First-principles data

amorphous Ta2O5 film surface with an areal OH density of 4.7/nm², reaction aniline → NHPh* + H* (by N-H scission), in-plane cell area 1.27 nm² by r2SCAN+rVV10 (remark: one patch of a glass that a learned potential made; the slab has a lower form) => QTAIM charge of the reacting Ta atom at the transition state 3.00 e, QTAIM charge of the reacting O atom at the transition state -1.24 e, QTAIM charge of the reacting N atom at the transition state -1.30 e, QTAIM charge of the reacting H atom at the transition state 0.61 e
bare cubic TaN(100), distorted, reaction HfI4 → HfI3* + I*, 1.54 nm² cell by r2SCAN+rVV10 (remark: its electronic state is in doubt; the ideal slab's distortion is peculiar to this cell) => QTAIM charge of the reacting Ta atom at the transition state 1.65 e, QTAIM charge of the reacting Hf atom at the transition state 1.54 e, QTAIM charge of the reacting I atom at the transition state -0.57 e